DFT (PBEsol) gives triclinic MnCoPd2Ni8 [P-1, #2] ((001) biaxial strain, ε = +0.8%) a density of states within about 0.4 eV of the Fermi level of 1.349 states/eV per atom, a spin polarisation near the Fermi level of -49.80 %, a largest spin moment on one atom of 3.310 μB, an energy relative to the unstrained cell of 1.780 meV/atom and a mean in-plane stress, positive in tension of 3.040 GPa.
DFT (PBEsol) gives monoclinic AgYS2O8 [C2/m, #12] (with the lattice vectors of AgInS2O8) an onset of strong absorption (10 per μm) of 5.932 eV, a reflectance at 589 nm of 7.876 %, a refractive index at 589 nm of 1.780, an extinction coefficient at 589 nm of 0.000, a refractive index at 193 nm of 2.299 and an extinction coefficient at 193 nm of 0.467.
MACE-MPA-0 (machine-learned potential) gives tetragonal CaTiPb2O6 [P4mm, #99] a volume of 15.1 Å³/atom.
HSE06 hybrid DFT gives tetragonal BeHg4Te5 [I-4, #82] ((001) biaxial strain, ε = +0.8%) a calculated smallest direct gap of 0.595 eV.
HSE06 hybrid DFT gives monoclinic C4H7BrINTe2 [Cc, #9] (under 6 GPa) a volume of 12.9 Å³/atom.
DFT (PBEsol) predicts that In4Al2P5As [P3m1] (on the lattice of In4Ga2P5As) has a calculated smallest direct gap of 0.694 eV.
DFT-LDA gives hexagonal AsS2 [P63/mmc, #194] a volume of 17.9 Å³/atom.
LAK predicts that tetragonal YSc2Au3 [P4/mmm, #123] has a density of states within about 0.2 eV of the Fermi level of 0.611 states/eV per atom.
HSE06 hybrid DFT gives monoclinic CuZn2AlTe4 [C2, #5] a density of 5.384 g/cm³ and a mean distance to the nearest neighbour of 2.615 Å.
r2SCAN meta-GGA predicts that hexagonal Lu [P63/mmc, #194] (+0.75% [11-20] uniaxial strain) has a density of states within about 0.2 eV of the Fermi level of 1.645 states/eV per atom, a mean Fermi velocity of 3.040 10⁵ m/s, an energy relative to the unstrained cell of 0.431 meV/atom and a uniaxial stress, positive in tension of 0.603 GPa.
PET-OMAD-S (machine-learned potential) predicts that trigonal ordered In0.5Ga0.25Al0.25As [P3m1, #156] has a bulk modulus of 59 GPa.
r2SCAN meta-GGA predicts that LaNiSn2 [Cmcm] has a density of states within about 0.2 eV of the Fermi level of 0.448 states/eV per atom.
HSE06@PBE gives NaCl-type LiH a calculated smallest direct gap of 3.976 eV.
HSE06 hybrid DFT gives rhombohedral Mn3WO6 [R-3, #148] (-0.5% [11-20] uniaxial strain) (remark: not the ground state) a magnetic moment of 1.50 μB/atom.
SevenNet-0 (machine-learned potential) gives IrAl7 [Fm-3m] a formation energy of -0.21 eV/atom.
TASK predicts that tetragonal HfFe4Al8 [I4/mmm, #139] has a density of states within about 0.4 eV of the Fermi level of 0.444 states/eV per atom, a spin polarisation near the Fermi level of -30.47 % and a largest spin moment on one atom of 2.126 μB.
HSE06+D3 predicts that GaBN2 [P-6m2] (at 3 GPa) has a calculated smallest direct gap of 3.005 eV.
SCAN predicts that Ir2GaB2 [I4/mmm] has a density of states within about 0.2 eV of the Fermi level of 0.424 states/eV per atom.
SCAN0 predicts that orthorhombic SrMg2O3 [Immm, #71] (with the lattice vectors of BaMg2O3) has a calculated smallest direct gap of 5.654 eV.
DFT (PBEsol) predicts that triclinic Mg2V2O7 [P-1, #2] (+1% [010] uniaxial strain) (remark: doubtful) has an electron effective mass of 5.03 m_e.
HSE06 hybrid DFT gives orthorhombic Co5Fe [Cmmm, #65] (with the lattice vectors of Cu5Fe) (remark: doubtful: the cell isn't fully relaxed) a density of states within about 0.2 eV of the Fermi level of 0.357 states/eV per atom, a spin polarisation near the Fermi level of -35.58 % and a largest spin moment on one atom of 3.493 μB.
r2SCAN meta-GGA gives CuInTe2 [Pmn21] (+1.5% biaxial strain in the (001) plane) an energy relative to the unstrained cell of 2.342 meV/atom and a mean in-plane stress, positive in tension of 0.808 GPa.
PET-OMAD-S (machine-learned potential) predicts that Ga4N2AsSb [Pmm2] has a lowest optical phonon at the zone centre (negative if imaginary) of -50.93 cm⁻¹.
r2SCAN meta-GGA gives tetragonal NbAsO5 [P4/nmm, #129] a volume of 13.0 Å³/atom.